Calculated properties

Within AM05, GaInAg2SeTe3 [P1] is found to have a ΔE_mix vs. C2 Ag2Ga2SeTe3 and C2 Ag2In2SeTe3 of 1.006 meV per atom.